Relaxed structures from a DFT study of the etch step (*O)GeF3 + HF(g) → *OH + GeF4(g) (HF breaking the last Ge-O back bond; once the site has reacted with 2 HF; Ge in place of the reacting Si atom; the site also has a dative bond to *OH) on α-cristobalite SiO2(101) with 4.9 single silanols per nm²

They can include metastable forms, forms that only their symmetry keeps from distorting, and reference structures, such as a clean host or a free molecule. Many lattices were held, and may come from another functional. Learned potentials proposed many of the starting structures, and made any amorphous part.

A slab (3 F, 1 Ge, 17 H, 63 O and 31 Si atoms), relaxed in r2SCAN+rVV10 with the first 40 atoms held:
115
Lattice="12.8567 0 0 -2.0524 12.6918 0 0 0 22.5" pbc="T T F"
H 7.08 2.814 6
H 3.353 5.987 6
H -0.375 9.16 6
H 8.755 12.333 6
H 1.73 0.184 6.474
H 10.859 3.357 6.474
H 7.132 6.53 6.474
H 3.405 9.703 6.474
O 5.86 1.102 7.332
O 2.133 4.275 7.332
O 11.262 7.448 7.332
O 7.535 10.621 7.332
Si 6.589 2.542 7.355
Si 2.862 5.715 7.355
Si -0.866 8.888 7.355
Si 8.264 12.061 7.355
Si 2.254 0.295 7.843
O 9.267 0.518 7.774
Si 11.383 3.467 7.843
O 5.539 3.691 7.774
Si 7.656 6.64 7.843
O 1.812 6.864 7.774
Si 3.929 9.813 7.843
O 10.941 10.037 7.774
O 0 2.816 7.898
O 9.129 5.989 7.898
O 5.402 9.162 7.898
O 1.675 12.335 7.898
Si 5.232 0.017 8.345
O 2.383 1.84 8.29
Si 1.505 3.19 8.345
O 11.512 5.013 8.29
Si 10.634 6.363 8.345
O 7.785 8.186 8.29
Si 6.907 9.536 8.345
O 4.058 11.358 8.29
O 7.806 2.577 8.414
O 4.078 5.75 8.414
O 0.351 8.923 8.414
O 9.481 12.096 8.414
Si 9.113 1.724 8.844
Si 1.649 8.061 8.846
Si 10.778 11.239 8.849
O 10.409 2.685 8.862
Si 5.378 4.892 8.851
O 6.681 5.846 8.865
O 2.948 9.022 8.869
O -0.773 12.19 8.865
O 1.524 3.885 9.793
O 10.663 7.02 9.817
O 6.91 10.143 9.838
O 5.231 0.604 9.876
O 8.973 1.149 10.339
O 5.192 4.283 10.336
O 1.43 7.447 10.324
O 10.568 10.666 10.346
O 0.17 2.162 11.208
Si 0.854 3.63 11.227
O 9.155 5.387 11.204
Si 9.961 6.793 11.247
O 1.576 11.69 11.183
Si 4.438 0.408 11.269
O 5.438 8.483 11.269
Si 6.189 9.923 11.276
O 3.445 1.664 11.529
O -0.226 4.784 11.557
O 8.962 8.014 11.569
O 5.102 11.073 11.583
Si 9.47 1.415 11.854
Si 5.674 4.496 11.869
Si 1.907 7.636 11.857
Si 11.007 10.867 11.888
H 5.471 11.93 11.876
O 10.943 0.812 12.114
O 7.151 3.897 12.122
O 3.371 7.027 12.1
O -0.406 10.165 12.146
O 9.571 2.986 12.226
O 5.762 6.058 12.235
O 1.995 9.221 12.198
O 2.025 3.739 12.335
Si 8.686 4.332 12.347
Si 1.139 10.57 12.252
O -1.63 12.425 12.257
Si 12.494 1.146 12.361
O 11.109 6.781 12.39
Si 4.912 7.428 12.385
O 7.359 9.948 12.4
O 5.411 0.382 12.588
O 8.385 0.579 12.701
Si 3.288 2.798 12.696
Si -0.438 5.894 12.724
Si 8.686 9.103 12.744
O 4.638 3.676 12.811
O 0.844 6.879 12.816
O 9.934 10.138 12.843
H 8.123 0.738 13.619
O 1.477 11.335 13.7
O -0.115 1.844 13.811
O 8.901 5.024 13.809
O 5.034 8.015 13.883
H 0.811 1.862 14.11
O 2.825 2.147 14.11
O -0.785 5.152 14.131
H 9.807 4.989 14.151
H 8.658 7.417 14.226
H 5.9 8.295 14.201
O 8.406 8.346 14.153
Ge 3.423 12.384 14.168
H -0.415 4.272 14.274
F 3.892 10.784 14.512
H 1.233 10.864 14.506
H 3.405 1.596 14.654
F 6.879 0.507 14.803
F 4.406 0.35 15.368

A slab (3 F, 1 Ge, 17 H, 63 O and 31 Si atoms), relaxed in r2SCAN+rVV10 with the first 40 atoms held:
115
Lattice="12.8567 0 0 -2.0524 12.6918 0 0 0 22.5" pbc="T T F"
H 7.08 2.814 6
H 3.353 5.987 6
H -0.375 9.16 6
H 8.755 12.333 6
H 1.73 0.184 6.474
H 10.859 3.357 6.474
H 7.132 6.53 6.474
H 3.405 9.703 6.474
O 5.86 1.102 7.332
O 2.133 4.275 7.332
O 11.262 7.448 7.332
O 7.535 10.621 7.332
Si 6.589 2.542 7.355
Si 2.862 5.715 7.355
Si -0.866 8.888 7.355
Si 8.264 12.061 7.355
Si 2.254 0.295 7.843
O 9.267 0.518 7.774
Si 11.383 3.467 7.843
O 5.539 3.691 7.774
Si 7.656 6.64 7.843
O 1.812 6.864 7.774
Si 3.929 9.813 7.843
O 10.941 10.037 7.774
O 0 2.816 7.898
O 9.129 5.989 7.898
O 5.402 9.162 7.898
O 1.675 12.335 7.898
Si 5.232 0.017 8.345
O 2.383 1.84 8.29
Si 1.505 3.19 8.345
O 11.512 5.013 8.29
Si 10.634 6.363 8.345
O 7.785 8.186 8.29
Si 6.907 9.536 8.345
O 4.058 11.358 8.29
O 7.806 2.577 8.414
O 4.078 5.75 8.414
O 0.351 8.923 8.414
O 9.481 12.096 8.414
Si 9.106 1.72 8.849
Si 10.777 11.237 8.849
O 10.409 2.672 8.87
Si 5.378 4.892 8.853
O 6.679 5.85 8.862
Si 1.65 8.065 8.854
O 2.953 9.021 8.865
O -0.774 12.19 8.864
O 1.545 3.88 9.802
O 10.653 7.049 9.805
O 6.942 10.155 9.829
O 5.268 0.596 9.856
O 5.208 4.296 10.343
O 10.535 10.669 10.338
O 8.922 1.127 10.358
O 1.454 7.493 10.352
H 5.408 12.007 10.915
O 0.167 2.201 11.218
O 9.102 5.493 11.207
Si 9.953 6.868 11.243
Si 4.517 0.439 11.287
Si 0.892 3.648 11.252
Si 6.219 9.988 11.264
O 1.622 11.74 11.269
O 5.429 8.586 11.356
O 5.173 11.225 11.435
O 3.537 1.714 11.496
O -0.165 4.828 11.574
O 8.978 8.11 11.576
Si 9.512 1.484 11.833
Si 5.687 4.538 11.875
Si 1.92 7.711 11.89
Si 11.047 10.878 11.859
O -0.374 10.169 12.041
O 10.96 0.834 12.079
O 9.621 3.072 12.058
O 7.166 3.94 12.134
O 3.382 7.085 12.14
O 5.781 6.115 12.199
O -1.598 12.444 12.201
Si 12.52 1.15 12.346
Si 8.702 4.383 12.32
O 2.025 9.281 12.263
O 2.046 3.703 12.385
O 11.115 6.819 12.37
Si 4.924 7.468 12.428
O 7.377 10.076 12.394
Si 1.146 10.633 12.35
O 5.547 0.504 12.533
H 4.103 12.445 12.61
Si 3.35 2.791 12.699
Si -0.422 5.95 12.719
Si 8.698 9.202 12.748
O 4.64 3.757 12.828
O 0.85 6.941 12.835
O 8.486 0.805 12.897
O 9.974 10.192 12.855
O -0.114 1.804 13.819
O 8.973 4.98 13.807
O 1.301 11.332 13.813
O 5.08 8.018 13.938
O 2.981 2.022 14.089
H 9.895 4.973 14.108
O -0.803 5.221 14.128
O 8.335 8.453 14.144
H 0.796 1.769 14.153
H 5.969 8.232 14.25
H 3.488 1.224 14.287
H -0.356 4.394 14.34
H 8.741 7.598 14.324
Ge 6.56 12.663 14.392
F 5.332 11.485 14.455
H 1.437 10.756 14.57
F 8.064 11.919 14.666
F 8.345 1.04 15.686

A slab (3 F, 1 Ge, 17 H, 63 O and 31 Si atoms), relaxed in r2SCAN+rVV10 with the first 40 atoms held:
115
Lattice="12.8567 0 0 -2.0524 12.6918 0 0 0 22.5" pbc="T T F"
H 7.08 2.814 6
H 3.353 5.987 6
H -0.375 9.16 6
H 8.755 12.333 6
H 1.73 0.184 6.474
H 10.859 3.357 6.474
H 7.132 6.53 6.474
H 3.405 9.703 6.474
O 5.86 1.102 7.332
O 2.133 4.275 7.332
O 11.262 7.448 7.332
O 7.535 10.621 7.332
Si 6.589 2.542 7.355
Si 2.862 5.715 7.355
Si -0.866 8.888 7.355
Si 8.264 12.061 7.355
Si 2.254 0.295 7.843
O 9.267 0.518 7.774
Si 11.383 3.467 7.843
O 5.539 3.691 7.774
Si 7.656 6.64 7.843
O 1.812 6.864 7.774
Si 3.929 9.813 7.843
O 10.941 10.037 7.774
O 0 2.816 7.898
O 9.129 5.989 7.898
O 5.402 9.162 7.898
O 1.675 12.335 7.898
Si 5.232 0.017 8.345
O 2.383 1.84 8.29
Si 1.505 3.19 8.345
O 11.512 5.013 8.29
Si 10.634 6.363 8.345
O 7.785 8.186 8.29
Si 6.907 9.536 8.345
O 4.058 11.358 8.29
O 7.806 2.577 8.414
O 4.078 5.75 8.414
O 0.351 8.923 8.414
O 9.481 12.096 8.414
Si 9.109 1.722 8.841
O 10.408 2.679 8.868
Si 5.378 4.893 8.852
O 6.683 5.844 8.866
Si 1.65 8.065 8.855
O 2.954 9.018 8.865
Si 10.78 11.238 8.851
O -0.773 12.193 8.865
O 5.253 0.636 9.84
O 1.535 3.868 9.807
O 10.642 7.006 9.825
O 6.913 10.148 9.835
O 8.944 1.136 10.342
O 5.19 4.298 10.345
O 10.577 10.67 10.347
O 1.442 7.495 10.352
O 0.136 2.178 11.215
Si 0.865 3.623 11.246
Si 4.519 0.432 11.261
O 9.133 5.404 11.255
Si 9.96 6.802 11.27
O 5.579 8.39 11.292
Si 6.216 9.884 11.276
O 1.768 11.674 11.302
O 3.422 1.619 11.458
O -0.19 4.797 11.576
O 8.977 8.035 11.604
O 5.014 10.917 11.567
Si 9.495 1.404 11.833
H 5.214 11.834 11.792
Si 5.662 4.453 11.886
Si 1.935 7.673 11.888
Si 11.08 10.878 11.873
O 10.945 0.775 12.102
O 7.147 3.841 12.114
O 3.403 7.042 12.083
O -0.318 10.225 12.081
O 9.577 2.97 12.195
O -1.599 12.444 12.239
O 5.741 5.988 12.341
O 2.049 9.228 12.306
Si 12.496 1.137 12.359
O 2.03 3.676 12.375
Si 8.676 4.309 12.362
O 11.125 6.786 12.394
Si 4.944 7.398 12.413
O 7.404 10.03 12.376
Si 1.219 10.605 12.395
O 5.59 0.567 12.493
H 5.899 1.465 12.674
Si 3.279 2.694 12.67
Si -0.413 5.912 12.736
Si 8.721 9.167 12.744
O 8.424 0.594 12.767
O 4.65 3.555 12.789
O 0.875 6.884 12.829
O 10.007 10.15 12.838
O -0.146 1.824 13.818
O 8.883 4.92 13.853
O 5.05 8.044 13.89
O 1.351 11.281 13.875
O 2.893 1.925 14.056
O -0.778 5.176 14.143
H 3.277 1.051 14.206
H 0.762 1.781 14.16
H 9.796 4.923 14.178
H 5.928 8.267 14.223
O 8.366 8.469 14.169
H -0.373 4.319 14.321
Ge 7.984 0.489 14.421
H 8.813 7.651 14.406
H 2.146 11.054 14.367
F 6.893 1.747 14.791
F 5.171 11.702 14.759
F 9.328 0.651 15.448
